Crystal, Space group, Method, Width of hyperbolic range [eV], Mean interband ε2 from 800 to 2500 nm
YAg2Ga2, "I4/mmm, #139", r2SCAN, 0.00, 24
Y3MgIr2, P4/mmm, r2SCAN, 0.00, 33
NbMo5, "Cmmm, #65", r2SCAN, 0.00, 28
CaLaMgAg, "P4mm, #99", r2SCAN, 0.00, 38
TiNi9Ge2, P4/mmm, r2SCAN, 0.00, 57
Y5BiTe5, "C2/m, #12", r2SCAN+rVV10, 0.00, 4.4
Nb2VMo3, "P4/mmm, #123", r2SCAN, 0.00, 35
BaIn, "Cmmm, #65", r2SCAN, 0.00, 23
Mg2AgSn, "P2_1/m, #11", r2SCAN, 0.00, 38
Pr2Ni5B4, "C2/m, #12", r2SCAN, 0.00, 34
Y3RhIr2Zn2In, "Amm2, #38", r2SCAN, 0.00, 46
Ca2PdZn2P3, "P6_3/mmc, #194", r2SCAN, 0.41, 3.8